Simulation summary

crystal & symmetry & system & functional & remark & result \\
\hline
Al(CH3CH(CH2)CH3)(acac) adsorbed on Al-terminated NiAl(100) & - & acac: acetylacetonate & rev-vdW-DF2 & - & minimum adsorbate–surface C–Al distance 2.07 Å; minimum adsorbate–surface O–Al distance 1.82 Å; longest aluminum-carbon bond length in the adsorbate 2.48 Å; longest C-C bond length in the adsorbate 1.54 Å; intramolecular Al–O bond length of the adsorbed species 1.85 Å; longest carbon-oxygen bond length in the adsorbate 1.60 Å \\
MoP (molybdenum monophosphide) & P-6m2 & tantalum dopant on a molybdenum site & PBEsol on r²SCAN geometries & not checked against measurements & defect formation energy of dissolved Ta, chemical potentials fixed by bulk Ta and bulk Mo -0.30 eV \\
HfO2 (hafnium dioxide) & Pca21 & cobalt interstitial defect, optimal growth conditions for doping, Co at 0 eV on a chemical-potential scale where the pure element is 0 & r²SCAN with HSE06 band edges & a lower state may be missing; not checked against measurements & defect formation energy of the -3 charge state for E_F at the valence band edge 19.49 eV \\
a-In–Ga–Zn–O with cation ratio In:Ga:Zn = 2:1:1 & - & O atom (bonded to 2 In and 1 Ga; 2.23 Å from the defect) at an O vacancy (charge +2; the missing O was bonded to 3 In and 1 Ga; nearest metals In at 2.2 Å, In at 2.3 Å, Ga at 2.4 Å, In at 2.5 Å and In at 3.3 Å) & LAK on r²SCAN geometries & such values missed their lab check; a learned potential made the glass & nuclear quadrupole coupling constant C_Q of ¹⁷O 5.34 MHz \\
NH adlayer on the Al-terminated Ni2Al3(10-11) surface & - & simulation cell of 1.21 nm² in the surface plane & rev-vdW-DF2 & not checked against measurements; the surface itself rearranges & average formation energy per adsorbed species at 6.6 per square nanometre, relative to NH3 and H2 in the gas phase -1.15 eV; average formation energy per adsorbed species at 8.3 per square nanometre, relative to NH3 and H2 in the gas phase -1.06 eV; average formation energy per adsorbed species at 10.8 per square nanometre, relative to NH3 and H2 in the gas phase -1.01 eV; average formation energy per adsorbed species at 12.4 per square nanometre, relative to NH3 and H2 in the gas phase -0.89 eV; average formation energy per adsorbed species at 13.2 per square nanometre, relative to NH3 and H2 in the gas phase -0.76 eV \\
H_i near the SiO2/4H-SiC(11-20) interface & - & distance to interface 1 = 1.8 Å, in a-SiO2, CN(O) = 1 at q = +1, CN(O) = 1 at q = -1 & DFT (r2SCAN) & one site in one model; its rebonding leaves an atom further out short of a bond; the defect moves or rebonds away from this site; the H stays a proton, with its electrons on the stack's own atoms; its depth differs with its charge; the same calculation in HSE06 missed its lab check & effective U for charge state 0 -0.56 eV \\
MoI4 + CH3CH(CH3)OH → Mo(CH3CH(CH3)O)I3 + HI (protonolysis, gas phase) & - & - & ωB97X-D3(BJ) & - & new Mo–O bond length in the first product 1.82 Å; BO_Mayer(Mo–O) of the new bond in product 1 1.07; q_Hirshfeld(Mo) in product 1 0.48 e; H–I internuclear separation for the new bond in the second-listed product 1.61 Å; Mayer bond order of the second product's new hydrogen–iodine bond 0.99 \\
AlN(10-10) surface passivated with one fluorine atom on every top-layer aluminum and one hydrogen atom on every top-layer nitrogen & - & etch step *Al + *NH2 + HBr(g) → *Al-Br + NH3(g) (HBr turning NH2 into NH3; once the site has reacted with 1 HBr), periodic slab with a lateral area of 0.93 nm² & HSE06-D3(BJ)//r²SCAN+rVV10 & includes the relief of any strain from the step before; the reference surface relaxed to a lower form & calculated thin-slab E_gap incl. surface states after reaction and desorption of any volatile product 4.90 eV; E_HOMO − E_vac of the slab (after the step, any gaseous product desorbed) -8.45 eV; E_LUMO of the reacted slab (E_vac = 0, any gas product removed) -3.54 eV \\
cleavage of the Si–Ge bond by aqueous F⁻ in the SiH2F-GeH3 cluster model of SiGe & - & 3 added explicit waters, c(etchant) = 1 mol/L, along the associative path & ωB97M-V/C-PCM//B3LYP-D4 & this method missed its lab check; no saddle was found, so a constrained structure stands in for it & relative Gibbs energy of the third transition state (Si-O bond formation, 25 °C, separated reactants = 0) 19.9 kJ/mol \\
As2Se3 with an amorphous structure & - & reaction Se-Se + HCl → Se-Cl + H-Se of one molecule with one Se-Se bond, single bond picked as typical, 2.35 Å, attacked Se with Se/As neighbour counts 1/1, leaving Se with Se/As counts 1/1, angle 103° to the bond & r²SCAN+rVV10 & this method missed its lab check on reaction energies; a learned potential made the glass & Δ_rG at 25 °C and gas partial pressures of 1 bar each 1.50 eV; Δ_rG at 400 °C and gas partial pressures of 1 bar each 2.03 eV; Δ_rG at 900 °C and gas partial pressures of 1 bar each 2.70 eV \\
ZrSiO4 with an amorphous structure & - & reaction Zr-O + NH3 → Zr-NH2 + H-O of one molecule with one Zr-O bond, reaction at one typical 2.24 Å bond, where the attacked Zr has 6 O ligands and the departing O binds 1 Si and 2 Zr at 106° and 129° to that bond & r²SCAN on r²SCAN+rVV10 geometries & barely checked against measurements; a learned potential made the glass; other bonds change too; probably about 0.2 eV too low, to judge by coupled cluster on molecules; the search is unsure in glasses with a metal; includes the molecule's move from another atom, where it may react more easily; the attacked bond doesn't fully break & energy barrier relative to the most stable pre-reaction complex at the bond 3.58 eV \\
the gas-phase silylation Cu(iPr-amd) + SiH2Cl2 → Cu(SiHCl2) + HiPr-amd & - & HiPr-amd: N,N'-diisopropylacetamidine, iPr-amd: N,N'-diisopropylacetamidinate & ωB97X-D3(BJ) & - & entropy of reaction at 298 K and 1 bar 24.1 J/(mol K); zero-point vibrational energy contribution to the heat of reaction 9.9 kJ/mol \\
an O vacancy with added Cl near the interface of Al2O3 on Si(001) & - & 0.2 Å into the amorphous Al2O3 from interface 1, the upper (001) face of Si against Al2O3 & DFT (r2SCAN) & one site in one model; one charge is only metastable; the same calculation in HSE06 missed its lab check & thermodynamic transition level ε(+1/0) relative to the Si valence band maximum 0.95 eV \\
NbAl3 (niobium trialuminide) & I4/mmm & D0₂₂, [111] uniaxial-stress tension (transverse and shear stresses zero) & RPBE & - & σ_true (tension, ε = 1%) 2.33 GPa; σ_true (tension, ε = 2.5%) 5.52 GPa; σ_true (tension, ε = 5%) 10.1 GPa; σ_true (tension, ε = 7.5%) 13.9 GPa; σ_true (tension, ε = 10%) 16.8 GPa; σ_true (tension, ε = 12.5%) 18.6 GPa \\
amorphous In-Zn oxide (In:Zn = 5:1) & - & O atom (bonded to 3 In and 1 Zn; 2.59 Å from the defect) at an O vacancy holding one H (charge +1; as H on metal; the missing O was bonded to 2 In and 1 Zn; nearest metals Zn at 1.9 Å, In at 2.2 Å, In at 2.6 Å, Zn at 2.7 Å and In at 3.3 Å) & DFT (r2SCAN) & not checked against measurements; a learned potential made the glass; includes a lasting rearrangement of the glass; without the cell's charged background, about 0.2 eV higher per unit of positive charge; with the core hole its sign may differ & O 1s BE shift (initial state only) vs. mean O BE of the defect-free film 0.38 eV; initial-state contribution to the O 1s binding energy shift, referenced to the same atom with no defect present 0.15 eV \\
hydrogen-passivated Si(100)-2×1 surface with one hydrogen atom on each dimer atom & - & etch step (*Si)2(*SiH)Si• + FNO(g) → (*Si)2(*SiH)SiF + NO(g) (the dangling bond taking F from FNO), periodic slab with a lateral area of 1.18 nm² & rev-vdW-DF2//r²SCAN+rVV10 & not checked against measurements; other bonds change too & energy of reaction for infinitely separated reactants and products -2.60 eV; reaction energy from separated reactants to adsorbed products -4.18 eV; desorption energy E_des of the volatile product 1.58 eV \\